DFT-r2SCAN run on chalcopyrite AgInSe2, arsenic dopant on an indium site, 1 in 8 finished: computed width of the largest electronic gap close to E_F = 0.526 eV, computed occupied-unoccupied gap = 0.526 eV; vs lab value: undoped AgInSe2 (I-42d): band gap 1.18 eV
PBEsol+D3 run on Mg3 S5 Se2 Zn4 (R3m) finished: computed width of the largest electronic gap close to E_F = 1.961 eV, computed occupied-unoccupied gap = 1.961 eV
HISS run on akimotoite (MgSiO3) (R-3), lead dopant on a magnesium site, 1 in 8 finished: computed width of the largest electronic gap close to E_F = 6.327 eV, computed occupied-unoccupied gap = 6.327 eV; vs lab value: undoped MgSiO3 (enstatite, Pbca): band gap 8.8 eV (300 K, normal-incidence specular reflectance)
DD-RSH-CAM run on Ba4B2N4O (Cmce) finished: computed width of the largest electronic gap close to E_F = 4.809 eV, computed occupied-unoccupied gap = 4.809 eV
PBE0 run on Be1 O6 V2 (C2), neutral interstitial beryllium, 36-atom cell finished: computed width of the largest electronic gap close to E_F = 3.276 eV, computed occupied-unoccupied gap = 3.276 eV, net spin magnetic moment per cell = 2 μ_B
GW (G0W0@PBEsol) run on Mg2 S3 Te2 Zn3 (R3m) finished: computed width of the largest electronic gap close to E_F = 1.580 eV, computed occupied-unoccupied gap = 1.580 eV
DFT-r2SCAN run on PtI3 (C2/c), Pd substituting for Pt (6-fold site), 1 in 8 finished: computed width of the largest electronic gap close to E_F = 0.298 eV, computed occupied-unoccupied gap = 0.298 eV
PBE0 run on Ag2 Se3 Si1 (P21/c) finished: computed width of the largest electronic gap close to E_F = 2.386 eV, computed occupied-unoccupied gap = 2.386 eV